Within r2SCAN+rVV10, cubic OsZrSe (F-43m) is found to have a ρ_calc of 10.45 g cm⁻³, an E_compound − E_competing phases of 677 meV atom⁻¹, a cohesive energy E_c of 6.14 eV atom⁻¹ and a D(E_F) of 0.13 per eV per atom.
hexagonal BiBaLi (P6_3/mmc) was studied in HSE06 with spin-orbit coupling, where its HSE06 direct–fundamental gap difference including SOC equals 0.03 eV and its SOC-induced band gap narrowing (HSE06) equals 0.61 eV.
monoclinic WBa3B2O9 (Cm) was studied in DFT-r2SCAN, where its E_compound − E_competing phases equals 29 meV atom⁻¹.
rhombohedral TiBe2O4 (R-3) was studied in DFT-r2SCAN, where its calculated bandgap energy equals 4.23 eV.
monoclinic BiPmO3 (C2) was studied in DFT-r2SCAN, where its mean atomic volume equals 15.3 Å³/atom.
Within DFT-r2SCAN, LaPt3Be2 (P6/mmm) is found to have a ρ_calc of 13.07 g cm⁻³, an E_compound − E_competing phases of -33 meV atom⁻¹ and a D(E_F) of 0.30 per eV per atom.
Within DFT-r2SCAN, monoclinic CrSrSiO4 (C2/c) is found to have a net magnetic moment μ of 0.00 μ_B/atom.
Within DFT-PBE, AgBaHoTe3 (Cmcm) (remark: 4f moments left out) is found to have a net magnetic moment μ of 0.00 μ_B/atom.
Within DFT-PBEsol, monoclinic LuRbF4 (P2_1/m) is found to have a heat of formation of -3.60 eV atom⁻¹.
Within DFT-r2SCAN, La4Au3Zn4Si3 (Amm2) is found to have a shear modulus of 39 GPa and an E of 101 GPa.
Within an optimally tuned hybrid with spin-orbit coupling, elpasolite YNaCs2F6 (Fm-3m) is found to have a calculated bandgap energy of 12.15 eV.
Within DFT-r2SCAN, tetragonal Y2LaGe6 (P4_2/nmc) is found to have a mean atomic volume of 22.2 Å³/atom.
Within DFT-r2SCAN, trigonal Re2MgBa3O9 (P-3m1) is found to have a ρ_calc of 8.00 g cm⁻³, an E_compound − E_competing phases of 5 meV atom⁻¹ and a cohesive energy E_c of 5.81 eV atom⁻¹.
Within DFT-r2SCAN, orthorhombic Co2Mn2B (Ibam) is found to have a net magnetic moment μ of 0.00 μ_B/atom.
triclinic Mn2PN3 (P1) was studied in r2SCAN+rVV10, where its net magnetic moment μ equals 1.67 μ_B/atom.
Within DFT-r2SCAN, orthorhombic AlP (Pbca) is found to have a heat of formation of -0.67 eV atom⁻¹. In the lab, AlP (F-43m) shows a formation enthalpy of -39.3 kcal/mol (298 K).
tetragonal CoCs3Cl5 (I4/mcm) was studied in r2SCAN+U+rVV10, where its calculated direct band gap equals 3.62 eV.
Cs2TeO3 (P321) was studied in DFT-HSE06, where its mean atomic volume equals 27.3 Å³/atom.
Within DFT-r2SCAN, Cs2HgSn (P3121) is found to have a mean atomic volume of 52.0 Å³/atom.
Within DFT-r2SCAN, orthorhombic AlFeBaTe4 (Imm2) is found to have a maximum local moment m_max of 3.34 μB, a μ_0M of 0.00 T and an energy advantage of parallel spin alignment over the best alternative arrangement of -351 meV per magnetic atom.
Ba2SbI (R-3m) was studied in r2SCAN+rVV10, where its mean atomic volume equals 45.2 Å³/atom.
rhombohedral Rb2ZrB2O6 (R-3m) was studied in r2SCAN+rVV10, where its mean atomic volume equals 13.6 Å³/atom.
Within r2SCAN+rVV10, hexagonal NbCsI3 (P-6m2) is found to have a ρ_calc of 5.22 g cm⁻³, an E_compound − E_competing phases of 54 meV atom⁻¹ and a cohesive energy E_c of 3.42 eV atom⁻¹.
Within r2SCAN+rVV10, Ba3P14 (C2) is found to have a heat of formation of -0.60 eV atom⁻¹.
Within r2SCAN+D4, hexagonal NbHfI6 (P-62m) (spin polarization neglected) is found to have a mean atomic volume of 39.2 Å³/atom.
tetragonal BiPdLaSb (P4/nmm) was studied in DFT-r2SCAN, where its net magnetic moment μ equals 0.00 μ_B/atom.
tetragonal BeMgSi2N4 (I-4) was studied in DFT-PBE, where its bulk elastic modulus equals 193 GPa.
Within DFT-r2SCAN, trigonal ordered Mg1.5Cd1.5Bi2 (P3m1) is found to have a heat of formation of -0.14 eV atom⁻¹.
1T-ZrSe2 was studied in DFT-r2SCAN, where its net magnetic moment μ equals 0.00 μ_B/atom.
Within r2SCAN+rVV10, monoclinic TcO3F (P2_1/c) is found to have a net magnetic moment μ of 0.00 μ_B/atom.
Within DFT-r2SCAN, LaRh2Cu3 (P6/mmm) is found to have a mean atomic volume of 16.0 Å³/atom.
Within DFT-r2SCAN, orthorhombic MoTi3 (Immm) is found to have a net magnetic moment μ of 0.00 μ_B/atom.